First-principles data

We ran r²SCAN+rVV10 on Na<sub>2</sub>CrSbTe<sub>4</sub> (P2/m) and found that its avg. Bader vol. (Na) is 10.3 Å3, its avg. Bader vol. (Cr) is 13.0 Å3, its avg. Bader vol. (Sb) is 23.9 Å3 and its avg. Bader vol. (Te) is 42.8 Å3.
When Au<sub>12</sub>Zn<sub>3</sub>In (P4/mmm) is calculated with r²SCAN, the Drude plasma energy ħΩ_p is 7.19 eV, the Fermi-surface rms average of v<sub>F</sub> is 10.4 ×10⁵ m/s, the ρλ is 10.4 ×10⁻¹⁶ Ω m², the min. plasma freq. is 6.53 eV, the maximum Drude plasma frequency is 7.49 eV and the figure of merit ρλ along the optimal transport axis is 9.75 ×10⁻¹⁶ Ω m².
When Ta<sub>2</sub>Ru<sub>5</sub>B<sub>2</sub>As (P4/mbm) is calculated with r²SCAN, the ε<sub>1</sub> at 633 nm is 20 and the Im(ε) at 633 nm is 25.
We ran r²SCAN+rVV10 on CsLaHgS<sub>3</sub> (Cmcm) and found that its m<sub>e</sub>* along a is 0.32 m_0, its effective electron mass in the c direction is 0.33 m_0 and its electron m* (∥ b) is 0.60 m_0.